First-principles data

face-centered cubic Ar; HSE06+D3; mean electron mass: 0.61 electron masses [measured: electron mass 0.45 m_e (solid, from Wannier series of CH3I impurity, impurity exciton spectra)]
W$_{2}$Mo$_{2}$SeTe$_{7}$ (Cm); rev-vdW-DF2 (remark: doubtful); mean electron mass: 0.52 electron masses
ZrVF$_{6}$ (I4/mmm); r2SCANh; largest spin moment on one atom: 2.686 μB
Sn3Si2GeN8 (Cm), at 2.5 GPa; DFT-r2SCAN; longest distance from Ge to its first shell of neighbours: 2.126 Å; change in volume: -1.075 %